compound, space group, case, theory, remark, γ_surf [J/m2]
tetragonal yttrium nickel nitride Y2NiN2, "I4/mmm, No. 139", "(001) face, thickness t = 11.9 Å", DFT (PBEsol), -, 1.68
orthorhombic ZnCd2SeTe2, "Cmc21, No. 36", "(010) face, thickness t = 7.6 Å", hybrid DFT (HSE06), -, 0.23
Au6Ag5Sn, C2/m, "(010) surface, 13.1 Å film", hybrid DFT (HSE06), doubtful: it includes the strain energy of another functional's geometry, 0.91
LaNiSnSi, Cmcm, "(001) surface, 4.3 Å film", MACE-MPA-0 (machine-learned potential), -, 0.94
tetragonal Co3Cu intermetallic, "P4/mmm, No. 123", "(110) face, thickness t = 5.2 Å", DFT (PBEsol), -, 2.64
monoclinic Hf2RuAu6 intermetallic, "C2/m, No. 12", "(001) face, thickness t = 6.2 Å", PET-OMat-S (machine-learned potential), -, 1.36
MgMnSi, P4/nmm, "(100) surface, 5.7 Å film", BEEF-vdW, doubtful: it includes the strain energy of another functional's geometry, 1.59
trigonal Al3GaP2As2, "P3m1, No. 156", "(11-20) face, thickness t = 5.9 Å", DFT (r2SCAN), -, 0.87